Simulation summary

vdW-DF3-opt2 predicts that Al5RhZr [P4/mmm] has a DOS within ~0.2 eV of E_F of 0.330 states/eV per atom. DFT-PBEsol gives Na2NiCuAs2 [P-6m2] a DOS within ~0.2 eV of E_F of 0.596 states/eV per atom. SCAN+rVV10 gives PbNi2Y [P63/mmc] a DOS within ~0.2 eV of E_F of 0.593 states/eV per atom. DFT (LDA) gives Ni3Co [P-6m2] (ε_biax = +1.5% in the (0001) plane) (remark: doubtful: the average over energy may be far from the value at the Fermi level itself, and can even change the other way) a DOS within ~0.2 eV of E_F of 1.401 states/eV per atom. DFT (LDA) gives Ni5Cu3 [Cmmm] a DOS within ~0.2 eV of E_F of 1.335 states/eV per atom, a spin polarisation of the electronic states near the Fermi level of -38.18 % and a maximum local spin moment of 0.381 μ_B. optB88-vdW predicts that GeIn2Te4 [R-3m] has a DOS within ~0.2 eV of E_F of 0.238 states/eV per atom. DFT (LDA) gives Ga2CoRh4Mg [P4/mmm] (shear strain of +2.4% between the [001] and [110] directions) a DOS within ~0.2 eV of E_F of 0.807 states/eV per atom, a spin polarisation of the electronic states near the Fermi level of -53.73 %, a maximum local spin moment of 1.923 μ_B, a total energy per atom referenced to zero strain of 2.845 meV/atom and a shearing stress (τ) of 2.920 GPa. HSEsol gives Sr2Cu2Al [R-3m] a DOS within ~0.2 eV of E_F of 0.506 states/eV per atom. DFT-HSE06 gives NiPt2Co3Pd2 [I-4m2] (ε_biax = +0.75% in the (100) plane) (remark: doubtful: the cells may differ in a second way, such as a distortion that only some of them made, so their differences needn't come from the stated change) a DOS within ~0.2 eV of E_F of 0.371 states/eV per atom. DFT-HSE06 predicts that Ni3AgSn2Sb [Cm] (-1.5% biaxial strain in the (100) plane) has a DOS within ~0.2 eV of E_F of 0.320 states/eV per atom, a total energy per atom referenced to zero strain of 4.116 meV/atom and an average in-plane normal stress (+ tensile, − compressive) of -2.322 GPa. vdW-DF gives tetragonal Mo2N a DOS within ~0.2 eV of E_F of 0.713 states/eV per atom. DFT-r2SCAN predicts that CrTaGe [P-62m] has a DOS within ~0.2 eV of E_F of 0.564 states/eV per atom. DFT (LDA) predicts that Mo4CoRh [F-43m] has a DOS within ~0.2 eV of E_F of 0.954 states/eV per atom, a spin polarisation of the electronic states near the Fermi level of -2.28 % and a maximum local spin moment of 0.963 μ_B. HSE03 gives Cu3Pt2Co2 [C2/m] (ε_biax = +1.5% in the (001) plane) a DOS within ~0.2 eV of E_F of 0.327 states/eV per atom, a spin polarisation of the electronic states near the Fermi level of -28.19 % and a maximum local spin moment of 2.341 μ_B. DFT-HSE06 predicts that CoIrOs4Si2 [P-4m2] (constrained to the Mo4IrCoSi2 lattice) has a DOS within ~0.2 eV of E_F of 0.519 states/eV per atom, a spin polarisation of the electronic states near the Fermi level of 19.48 % and a maximum local spin moment of 2.141 μ_B. DFT-HSE06 gives Ag3Re5 [Cmm2] a DOS within ~0.2 eV of E_F of 0.582 states/eV per atom. SCAN predicts that PbCu6 [R-3m] has a DOS within ~0.2 eV of E_F of 0.293 states/eV per atom. MN15-L predicts that Pd5Pt2Fe3 [P4/mmm] (remark: doubtful) has a DOS within ~0.2 eV of E_F of 0.626 states/eV per atom. DFT-r2SCAN predicts that NbBaB4 [P6/mmm] has a DOS within ~0.2 eV of E_F of 0.298 states/eV per atom, a modulus of rigidity (Hill average) of 151.1 GPa, a Young's modulus (Voigt–Reuss–Hill average) of 348.4 GPa, an elastic tensor component C11 of 427.6 GPa, an elastic tensor component C12 of 65.32 GPa and an elastic tensor component C13 of 55.95 GPa. DFT-r2SCAN gives CuIr2Zr3 [P4/mmm] a DOS within ~0.2 eV of E_F of 0.652 states/eV per atom. DFT-r2SCAN gives Ti3NiPd2Ge2Si [Amm2] a DOS within ~0.2 eV of E_F of 0.522 states/eV per atom. DFT-r2SCAN gives Al4CuIr5 [P4/mmm] a DOS within ~0.2 eV of E_F of 0.242 states/eV per atom. DFT-PBEsol gives In2Cu2AgNi [P3m1] a DOS within ~0.2 eV of E_F of 0.301 states/eV per atom, a modulus of rigidity (Hill average) of 39.48 GPa, a Young's modulus (Voigt–Reuss–Hill average) of 107.0 GPa, an elastic tensor component C11 of 201.8 GPa, an elastic tensor component C12 of 109.2 GPa and an elastic tensor component C13 of 66.32 GPa. DFT-PBEsol gives Zr2C [P-3m1] (constrained to the Ti2C lattice) a DOS within ~0.2 eV of E_F of 0.706 states/eV per atom and a mean magnitude of the group velocity on the Fermi surface of 3.981 10⁵ m/s.